Compound  Space group  System  Theory  Remark  Change in work of separation per In solute atom vs. the undoped crystal, without surface relaxation [eV]  Critical cleavage stress σ_c for rigid separation [GPa]  Relative change in cohesive strength (peak traction) vs. the pure crystal [%]
Cu  #225  cleavage through a sheet of In on Cu sites in the (111) plane, 1 In per 2 primitive in-plane unit cells (planar density 9.04 × 10¹⁴ cm⁻²), electrically neutral cell, fracture plane between layers initially 2.06 Å apart  r²SCAN  not checked against measurements  -0.94  12.7  -43.0